Computed values

V6RhGa (space group Pm-3), Au substituting for Rh, 1 in 4 | optB88-vdW | average DOS within approximately ±0.4 eV of the Fermi level 1.212 states/eV per atom
Pd3Zn2O8 (space group C2/m), neutral Zn on the Pd site (site 1 of 2), supercell of 26 atoms | r2SCAN meta-GGA | total spin magnetic moment of the cell 1.972 Bohr magnetons | highest spin moment of any atom 0.206 Bohr magnetons
(101) Y5GaAl4 surface (space group P4/mmm), 10.5-Å-thick slab | TASK | work function 3.05 eV
SnSi2O6 (space group C222) | HSE06 hybrid DFT | V/N 16.2 A^3/atom
La6SiP2Se3 (space group C2/m), neutral Si on the Se site (site 1 of 2), vs. pure elements, 36 atoms/cell | HSE06 hybrid DFT (remark: doubtful: it includes the strain energy of another functional's geometry) | formation enthalpy 3.19 eV
Cd7HgS6Te2 (space group P3m1), neutral S vacancy (site 2 of 6), supercell of 48 atoms | B1WC | calculated maximum gap around the Fermi energy 0.330 eV | calculated energy separation between the highest filled and lowest empty states 0.330 eV
Mg3ScPt12 (space group P4/mmm) | WC | average DOS within approximately ±0.4 eV of the Fermi level 0.766 states/eV per atom
(010) Pd13Si2 surface (space group P-1), 12.0-Å-thick slab | DFT (PBEsol) | average DOS within approximately ±0.2 eV of the Fermi level 0.839 states/eV per atom
WMo3S6Se2 (space group Imm2), neutral S vacancy (site 2 of 3), 24-atom cell | r2SCAN+rVV10 | calculated maximum gap around the Fermi energy 0.465 eV | calculated energy separation between the highest filled and lowest empty states 0.465 eV
(100) Ta8Nb5 surface (space group P-1), 10.5-Å-thick slab | HSE06 hybrid DFT | calculated energy band gap 0.00 eV
Li4Be2SnGe (space group P-4m2) | TM | V/N 13.0 A^3/atom
RhPdBi4 (space group P4/mmm), (101) surface, 7.7 Å film | r2SCAN meta-GGA | surface energy γ 0.53 J/m^2
(110) Ta2MnFe surface (space group P4/mmm), 8.6-Å-thick slab | HSE06 hybrid DFT | calculated energy band gap 0.00 eV
Co2SnGe (space group P21/c) | PET-OMat-S (machine-learned potential) | lowest zone-centre optic mode frequency (negative when imaginary) 84.08 cm-1
Zr3Nb2TaGe4 (space group P2/m) | DFT (PBEsol) | calculated energy band gap 0.00 eV
LaPtAs (space group I41md) | DFT (PBEsol) | V/N 22.1 A^3/atom
MgZn7S5Te3 (space group Cm), Bi at the S position (site 4 of 5), 1 out of 10 | DFT (PBEsol) (remark: doubtful) | total spin magnetic moment of the cell 0.053 Bohr magnetons | highest spin moment of any atom 0.010 Bohr magnetons
MnF2 (space group Pbcn), neutral F vacancy, 24-atom cell, F-rich | DFT-LDA (remark: doubtful: it includes the strain energy of another functional's geometry) | formation enthalpy 6.13 eV
Hf2TiCrN4 (space group I-4m2) | r2SCAN meta-GGA | lattice parameter a 4.411 Å | lattice parameter c 8.738 Å
(010) Nb10C7 surface (space group C2/m), 15.5-Å-thick slab | GAM | work function 3.38 eV
Pt6Ni2Al, (001) film, about 8 Å thick (on the ordered crystal's own axes), with Rh for the outermost Pt | rMS-RPBEl | average DOS within approximately ±0.2 eV of the Fermi level 1.454 states/eV per atom
CrOCl (space group Pmmn) | rev-vdW-DF2 | V/N 15.8 A^3/atom
TaRh5Ga4 (space group P4/mmm) | DFT (PBEsol) | average DOS within approximately ±0.2 eV of the Fermi level 0.346 states/eV per atom | polycrystalline shear modulus in the Voigt-Reuss-Hill approximation 89.57 GPa | VRH-averaged elastic modulus E 237.2 GPa | elastic modulus C11 346.7 GPa | elastic modulus C12 150.3 GPa | elastic modulus C13 177.4 GPa
Rh5Sn (space group C2/m) | DFT (PBEsol) | average DOS within approximately ±0.2 eV of the Fermi level 1.352 states/eV per atom